Computed values

Crystal & Case & Functional & Remark & Harmonic band position averaged over modes with intensities as weights [cm⁻¹] \\
\hline
α-cristobalite SiO$_{2}$(101) slab bearing 4.9 single silanols (≡Si-OH) per square nanometer of surface & band of the rock of CH3 bonded to N (mixed with the antisymmetric N-C stretch of CH3 bonded to N; the 3rd highest in wavenumber of 3 such; 6 modes per cell) at the reacting site after the step Mg-O-H* + Hf(NMe2)4 → Mg-O-Hf(NMe2)3* + HNMe2 (earlier: MgCp2 binds at O-H and loses Cp as CpH, then H2O replaces the grafted group's Cp with OH, releasing CpH), 1.6 nm² supercell & PBEsol & such values missed their lab check in r2SCAN+rVV10; the product may have lower forms & 1037 \\